We ran r2SCAN on AgYAs2 in P4/nmm and found that its formation energy from the elements is -0.86 eV per atom.
When PuLa2O6 in Immm is calculated with r2SCAN, the formation energy from the elements is -3.31 eV per atom.
When Cu2RuTi3 in P4/mmm is calculated with r2SCAN, the formation energy from the elements is -0.32 eV per atom.
We ran r2SCAN on Ca7SrBa2 in Cmmm and found that its formation energy from the elements is 0.07 eV per atom.
We ran r2SCAN+rVV10 on PbNaCs2P2 in Ibam and found that its formation energy from the elements is -0.42 eV per atom.
When Ca2MnRh4Sb3 in P-4m2 is calculated with r2SCAN, the formation energy from the elements is -0.74 eV per atom.
When CdCa3F8 in Pm-3m is calculated with r2SCAN, the formation energy from the elements is -3.81 eV per atom.
When Rh5Mn in P4/mmm is calculated with r2SCAN, the formation energy from the elements is -0.13 eV per atom.
Experimentally, ThS2 (Pnma) has a formation enthalpy of -626.3 kJ/mol, or -2.164 eV/atom (298 K). We ran r2SCAN on ThS2 in Fm-3m and found that its formation energy from the elements is -2.31 eV per atom.
When ThCaRb2O4 in P2/m is calculated with r2SCAN, the formation energy from the elements is -2.84 eV per atom.
We ran r2SCAN on Sc4PtAl in F-43m and found that its formation energy from the elements is -0.70 eV per atom.
When AuCs3Cl2 in Immm is calculated with r2SCAN+rVV10, the formation energy from the elements is -1.60 eV per atom.